Q: What does DFT-r2SCAN give for a regular Si-Si bond with added NH near the interface of SiO2 on Si(001) (model 2) (at a depth of 1.9 Å in the Si from interface 1) (remark: one site in one model; shallow levels aren't counted; a lower structure may be missing)?
A: The charge state of lowest formation energy over the whole Si band gap is 0.00 e.

Task: estimate the r2SCAN with spin–orbit coupling + a Boltzmann size-effect model result for TiAl3-type Pd3Ta (grain-boundary-free, perfectly rough surfaces (p = 0), orientationally averaged) (remark: not checked against measurements; its bulk resistivity comes from a calculation that missed its lab check).
Answer: electrical resistivity as a 5 nm thin film at 295 K 25.4 μΩ·cm, electrical resistivity as a 10 nm thin film at 295 K 18.3 μΩ·cm, electrical resistivity as a 20 nm thin film at 295 K 14.4 μΩ·cm and electrical resistivity as a 50 nm thin film at 295 K 12.0 μΩ·cm